Simulation summary

ordered Mg$_{0.4}$Zn$_{0.6}$Se$_{0.2}$S$_{0.8}$(001) surface (I$\bar{4}$m2, #119), outermost layer a half-occupied layer of Zn, subsurface S, Zn, S and Mg
functional: DFT-r2SCAN
surface energy per unit area: 0.73 J/m^2

Sb$_{1.267}$As$_{0.733}$Te$_3$ (R$\bar{3}$m, #166), random solid solution
functional: r2SCAN+rVV10
mixing energy: 8.0 meV atom⁻¹
symmetric Margules parameter W: 0.086 eV per shared site
crystal density: 6.26 g cm⁻³
V/V$_{Vegard}$ − 1: 0.8 %

HoAl3(BO3)4 (R32), Si on B's site, site 9e at 0.44 0 0.5, in the growth that favours it most
functional: r2SCAN with HSE06 band edges
remark: further charges may be stable
formation energy (E$_F$ = E$_g$/2): 1.34 eV

ZnCa$_2$O$_3$ (Cmc2$_1$, #36), Fe substituting for Zn (Fe$_{\mathrm{Zn}}$)
functional: r2SCAN with HSE06 band edges
remark: further charges may be stable
no. of unpaired e⁻ (charge +2): 4
no. of unpaired e⁻ (charge +1): 5
no. of unpaired e⁻ (charge 0): 4